Calculated properties

Crystal, Space group, Case, Functional, Remark, Result, measured
SnMgSiGeN4, Cm, +1% biaxial strain in the (001) plane, r²SCAN, -, mean electron effective mass 0.62 m_e, -
orthorhombic CdHg2Zn2S5, No. 44, -, PET-MAD-S 1.6 (machine-learned potential), -, bulk modulus 62 GPa, -
monoclinic ZrW2TiSi4, No. 6, shear strain of +4.5% between the [010] and [001] directions, GGA-PBEsol, -, mean distance to the nearest neighbour 2.500 Å; shortest distance from Zr to its first shell of neighbours 2.561 Å; longest distance from Zr to its first shell of neighbours 2.741 Å, -
orthorhombic HfTiO4, No. 31, -, r²SCAN, doubtful, mean electron effective mass 1.66 m_e, -
Cd4SeTe3, P3m1, +1% biaxial strain in the (0001) plane, bond-order (force field), -, volume 32.7 Å³/atom, -
tetragonal Ba3Zr3In2C2, No. 115, -, MACE-MPA-0 (machine-learned potential), -, formation energy 0.11 eV/atom, -
cubic Sr2CoMoO6, No. 225, -, LDA+U, -, calculated band gap 0.00 eV, -
HfSn3S7Se, P3m1, -, PBE+D3(BJ), -, formation energy -0.79 eV/atom, -
rock-salt NaCl, -, -, MACE-MPA-0 (machine-learned potential), -, longitudinal speed of sound in a polycrystal 4.347 km/s; transverse speed of sound in a polycrystal 2.588 km/s; elastic Debye temperature 298.6 K, "longitudinal speed of sound = 4.6 km/s (halite), transverse speed of sound = 2.7 km/s (298 K), Debye temperature = 320 K (from elastic constants)"
hexagonal LiCuH2, No. 194, -, DFT-LDA, -, calculated band gap 0.00 eV, -
monoclinic InAlN2, No. 8, -, HSE06@PBE, -, calculated smallest direct gap 2.278 eV, "Al0.5In0.5N (alloy, wurtzite, P63mc): optical gap = 2.56 eV (film, sputtered on sapphire, degenerate n-type 10^20-10^21 cm-3, Burstein-Moss shifted)"
cubic BaAl2, No. 227, -, GGA-PBEsol, -, volume 24.6 Å³/atom, -